[HSE06 + spin-orbit coupling] Ba2CaSnS4 (barium calcium tin sulfide) (P2/m, no. 10), CB electrons: Seebeck coefficient (1e+18 cm⁻³ doping, 300 K) = -494 uV/K, Seebeck coefficient (1e+19 cm⁻³ doping, 300 K) = -302 uV/K, Seebeck coefficient (1e+20 cm⁻³ doping, 300 K) = -133 uV/K, Seebeck coefficient (1e+21 cm⁻³ doping, 300 K) = -38 uV/K